DFT results

Within DFT-PBEsol, a neutral Ga vacancy in Ru4Zn2GaGe (space group P4/mmm) (32-atom cell, from the pure elements) is found to have a defect formation energy of 3.99 eV.
Within DFT-PBEsol, a neutral phosphorus self-interstitial in Ba4P2S (space group I41/amd) (28-atom cell, from the pure elements) (remark: doubtful) is found to have a defect formation energy of 0.16 eV.
A neutral indium vacancy (next to 6 As) in ordered InP0.25As0.75 (space group R-3m) (32-atom cell) was studied in EV93, where its N(E) within ~0.4 eV of E_F equals 0.523 states/eV per atom.
A slab model of the (11-20) surface of CdBaOS (about 8 Å thick (on the ordered crystal's own axes), with Pb for the outermost Ba) was studied in DFT-PBEsol, where its E_vac − E_CBM equals 3.11 eV.
ZnAgCuBr4 (space group P222) was studied in BLYP, where its bulk elastic modulus equals 22 GPa.
A copper atom occupying an iron lattice site in FeBe12 (space group I4/mmm) (1 in 4) was studied in DFT-PBEsol, where its substitutional energy equals 1.21 eV.
Within vdW-DF, a neutral arsenic vacancy in ordered In0.5Ga0.5As0.5Sb0.5 (space group P2221) (32-atom cell, from the pure elements) (remark: doubtful: it includes the strain energy of another functional's geometry) is found to have a defect formation energy of 1.85 eV.
Within M05-2X, HgBa2AsSb (space group P-1) is found to have a calculated maximum gap around the Fermi energy of 2.635 eV and a calculated highest occupied to lowest unoccupied eigenvalue gap of 2.635 eV.